Calculated properties

Crystal & Symmetry & System & Method & Static εr \\
\hline
In2GaAuO6 & P-1 & constrained to the ScIn2AuO6 lattice & DFT (PBEsol) & 23.4 \\